Computed values

Compound & Case & Functional & Remark & Energy referenced to the polar Pca21 structure [meV per formula unit] \\
\hline
centrosymmetric orthorhombic (Pbcn) HfO$_{2}$ with Pb dopants on 9.38% of the metal sites and dopant-compensating vacancies on 4.69% of the O sites & fully relaxed Hf$_{29}$Pb$_{3}$O$_{61}$ supercell, one special quasi-random structure & PBEsol & not checked against measurements & 68.6 \\
ZrO$_{2}$:In,Nb (3.12 and 3.12 cat%, respectively) in the monoclinic P21/c phase & fully relaxed Zr$_{30}$InNbO$_{64}$ supercell, one special quasi-random structure & HSE06 on r²SCAN+rVV10 geometries & not checked against measurements & -58.8 \\
aluminum-substituted tetragonal HfO$_{2}$ (P42/nmc) with a cation doping level of 12.5%, a compensating vacancy concentration of 3.12% of O sites and sequential dopant filling of adjacent cation layers parallel to (010) of the ferroelectric phase & Hf$_{28}$Al$_{4}$O$_{62}$ supercell, zero stress & PBEsol & the same calculation in r2SCAN+rVV10 missed its lab check & -5.7 \\
HfO$_{2}$:Y,Ta (3.12 and 3.12 cat%, respectively) in the monoclinic P21/c phase & fully relaxed Hf$_{30}$YTaO$_{64}$ supercell, one special quasi-random structure & r²SCAN+rVV10 & not checked against measurements & -40.7 \\
antipolar orthorhombic (Pbca) Hf0.5Zr0.5O2 with Ga on 6.25% of the cation sites and F on 3.12% of the anion sites & stress-free, one quasi-random Hf15Zr15Ga2O62F2 cell & PBEsol & not checked against measurements & -1.0 \\
vacancy-compensated antipolar Pbca-ZrO$_{2}$ (3.12 cation% Y, 3.12 cation% Ga, 1.56% of O sites vacant) & fully relaxed Zr$_{30}$YGaO$_{63}$ supercell, one special quasi-random structure & PBEsol & not checked against measurements & -9.3 \\
tetragonal ZrO$_{2}$ (P42/nmc) with cation sites 3.12% occupied by Sn and O sites 1.56% vacant, uncompensated & fully relaxed Zr$_{31}$SnO$_{63}$ supercell, one special quasi-random structure & PBEsol & the same calculation in r2SCAN+rVV10 missed its lab check & 18.3 \\
Y,Nb co-doped antipolar orthorhombic Pbca ZrO$_{2}$ with 6.25% Y and 6.25% Nb on the cation sites & fully relaxed Zr$_{28}$Y$_{2}$Nb$_{2}$O$_{64}$ supercell, one special quasi-random structure & HSE06 on r²SCAN+rVV10 geometries & not checked against measurements & -5.8 \\
P42/nmc tetragonal Hf$_{0.5}$Zr$_{0.5}$O$_{2}$, Sb on 6.25% of cation sites, compensating O vacancies on 1.56% of O sites & fully relaxed Hf$_{15}$Zr$_{15}$Sb$_{2}$O$_{63}$ supercell, one special quasi-random structure & HSE06 on r²SCAN+rVV10 geometries & the same calculation in r2SCAN+rVV10 missed its lab check; the tetragonal cell is distorted, and is tetragonal only on average & 15.9 \\
vacancy-compensated antipolar Pbca-HfO$_{2}$ (12.5 cation% La, 6.25 cation% Ge, 3.12% of O sites vacant) & fully relaxed Hf$_{26}$La$_{4}$Ge$_{2}$O$_{62}$ supercell, one special quasi-random structure & PBEsol & not checked against measurements; the polar phase is strongly distorted & -2.4 \\
tetragonal (P42/nmc) ZrO2 with Fe on 18.8% of the cation sites and compensating vacancies on 4.69% of the O sites & stress-free, one quasi-random Zr26Fe6O61 cell & r²SCAN+rVV10 & this method missed its lab check; the tetragonal cell is distorted, and is tetragonal only on average; an electronic state is unsure & -36.2 \\
tetragonal (P42/nmc) HfO2 with Ti on 3.12% of the cation sites & stress-free, one quasi-random Hf31TiO64 cell & r²SCAN+rVV10 & this method missed its lab check & 72.8 \\